DFT results

Na₂LaYO₄ (No. 12), -1% axial strain in the [100] direction / HSE06@PBE / calculated minimum direct energy gap 5.739 eV